Computed values

cubic MgS(100)/orthorhombic YCrO₃(001) by r²SCAN+rVV10 with HSE06 band edges => valence band discontinuity ΔEv (positive if higher in the film) 0.269 eV, conduction band discontinuity ΔEc (positive if higher in the film) -0.330 eV